r2SCAN shifted to the HSE06 gap predicts that CdSnP14 in Pnma has a theoretical offset of the absorption onset above the band gap of 0.28 eV, a direct absorption onset at α = 10 μm⁻¹ of 2.65 eV, a direct optical absorption coefficient α at λ = 589 nm of 0.00 per μm and a η_max of an ideal 0.5 μm thick solar cell (direct transitions only) of 14.2 %.